First-principles data

- ScInGaAlS6 (Cm): PET-MAD-S 1.6 (machine-learned potential) shear modulus (Hill average) 19.85 GPa, Young's modulus (Hill average) 50.03 GPa, highest zone-centre vibration of the computed cell 457.2 cm⁻¹